Crystal  System  Method  Remark  (0/-) acceptor level below the conduction band [eV]  (-/2-) double acceptor level below the conduction band [eV]  (0/-) acceptor level above the valence band [eV]  (-/2-) double acceptor level above the valence band [eV]
O_i in a-InGaZnO4 (quench rate 270 K/ps)  site whose relaxed geometry at charge 0 is a peroxide anion, cation neighbors Zn at 1.91 and 1.98 Å for one O, Ga at 1.91 Å and Zn at 2.16 Å for its partner  HISS  a learned potential made the glass; not checked against measurements, and a related check on crystals missed; a single hole may be bound too weakly; one site in one model  1.15  1.86  2.42  1.71